DFT results

optB88-vdW//rev-vdW-DF2 gives the elementary step SiCl4(ads) → SiCl3(ads) + Cl(ads) on SiCl-precovered (3.8 nm⁻²) δ-Ni2Si(100) with Ni termination, indexed in the b < a < c setting (1.05 nm² surface supercell) (remark: the same calculation in rev-vdW-DF2 missed its lab check on clean surfaces' barriers; the saddle is mainly another motion than the bond's breaking) a forward activation barrier from the adsorbed reactant of 0.51 eV and an Ea,rev (from separately adsorbed products) of 1.46 eV.

r2SCAN+rVV10 gives the reaction N2H4 → NHNH2* + H* (dissociative adsorption) on pristine InAs(110) surface (surface cell area 1.57 nm²) a d(H–As) at the TS (bond formed) of 1.61 Å, a d(N–In) at the TS (bond formed) of 2.17 Å, a d(H–N) at the TS (bond cleaved) of 1.70 Å and a lower limit of the transition-state imaginary frequency of 270 1/cm.

HSE predicts that the C–C complex (C_N–C_B) in h-boron nitride (at the measured lattice, charge -1, spin 1/2, about C2v symmetry, nucleus: C with 1 C at 1.40 Å and 2 B at 1.48 Å, part of the defect, 1.4 Å from the atom with the most spin) has a ¹³C hyperfine tensor eigenvalue with the smallest absolute value of -24.8 MHz, a middle principal component of the carbon-13 HFC tensor (ordered by magnitude) of -27.7 MHz, a largest-magnitude principal value of the ¹³C hyperfine tensor of -28.5 MHz and a core spin-polarisation contribution to the ¹³C Fermi contact term of 3.59 MHz.

RPBE ΔSCF on r2SCAN+rVV10 geometries gives a C atom (in a molecule with no bond to the surface; bonded to N and 2 C) of intact adsorbed aniline on Ru(0001) with 1 ML of H in fcc sites (at a coverage of 0.99/nm²) (remark: not checked against measurements; a charge-transfer final state, so the main line may lie higher) a core-level C 1s binding-energy shift (relative to C bonded to N and 2 C in gaseous aniline, after adding the adsorbate-free surface's work function) of -1.14 eV.

rev-vdW-DF2 predicts that splitting of SiI3CH2CHCH2* into CH2CHCH2* + SiI3* on the mixed cobalt/silicon-terminated CoSi2(110) surface (remark: this method missed its lab check) has a forward activation barrier from the adsorbed reactant of 1.18 eV and a TS energy vs. gas-phase reactant of -0.57 eV.

r2SCAN on r2SCAN+rVV10 geometries gives an isolated slab with 6 metal-atom layers built from bulk P21/c ZrO2 in the (-111) orientation (with 2 H2O taken up on each face, doped with 1 La for Zr and 1 interstitial H per 44 Å² cell, dopants in the middle layers) (remark: not checked against measurements) a dopant solution energy (H2O and hexagonal La2O3 consumed, monoclinic ZrO2 formed) of 0.849 eV per La.

r2SCAN-D4//ωB97X-D3(BJ) gives the protolytic elimination of HF from RuOF3I + HI to form RuOF2I2 in the gas phase (remark: the same calculation in ωB97M-V missed its lab check on transition metals' reaction enthalpies) a ΔHr(T = 298 K) of -63.0 kJ mol⁻¹.

RPBE on rescaled r2SCAN geometries gives Cl trapped at a vacancy of C in NbC [Fm-3m] (Cl next to 6 Nb and 12 C, including the vacancy's formation, Cl taken from Cl2 gas, removed C referred to the pure element) (remark: not checked against measurements; the defect's cell may have distorted, which slightly raises its energy) an energy of solution ΔE_sol (ZPE not included) of 2.51 eV and a solution energy including r2SCAN zero-point energy of 2.55 eV.

DD-PBE0 on HSE06 geometries predicts that Pt on Si's site in 3C-SiC [F-43m] (3C polytype, charge +1, spin 1/2, about C1 symmetry, nucleus: Si with 4 C at 1.88 to 1.90 Å, 3.15 Å from the atom with the most spin) has a net unpaired spin inside the atomic Voronoi polyhedron of 0.015 electrons.

HSE predicts that the Nb–N complex (Nb_Zr–N_O) in baddeleyite (zirconium(IV) oxide) (charge -1, spin 1/2, on the O site with 4 Zr at a mean 2.21 Å, about C1 symmetry, nucleus: Nb with 6 O at 2.03 to 2.28 Å and 1 N at 2.04 Å, part of the defect and with the most spin) has a net unpaired spin inside the atomic Voronoi polyhedron of 0.766 electrons, a site-projected net spin of s character (PAW sphere) of 0.005 electrons, an atomic p spin population ρp (PAW sphere) of 0.007 electrons and a Nd↑ − Nd↓ in the atom's PAW sphere of 0.741 electrons.

HSE06 ΔSCF on r2SCAN+rVV10 geometries predicts that a C atom (in C9H24HfN3; bonded to 3 H and N; one of 3 alike) of the adsorbed product of the step Si-H* + Hf(NEtMe)4 → Si-Hf(NEtMe)3* + HNEtMe on Si(111) surface with each outermost Si atom capped by one H atom (at a coverage of 0.87/nm²) (remark: not checked against measurements; the product may have lower forms) has a C 1s core-level shift (CLS) vs. C bonded to 3 H and N in gas-phase TEMAH, averaged over 4 such atoms of -0.17 eV.

r²SCAN predicts that cleavage through a sheet of As on Mo sites in the (100) plane of Mo [Im-3m] (2.52 As per nm² or 1 per 4 primitive cells of the plane, neutral cell, cut between atomic planes 1.58 Å apart) (remark: r2SCAN probably overstates the clean faces' magnetism) has a tensile stress across the cleavage plane when rigidly opened by 0.25 Å of 28.5 GPa, a tensile stress across the cleavage plane when rigidly opened by 0.45 Å of 36.4 GPa, a tensile stress across the cleavage plane when rigidly opened by 0.58 Å of 37.6 GPa, a tensile stress across the cleavage plane when rigidly opened by 0.65 Å of 37.3 GPa, a tensile stress across the cleavage plane when rigidly opened by 0.9 Å of 34.1 GPa and a tensile stress across the cleavage plane when rigidly opened by 1.4 Å of 23.8 GPa.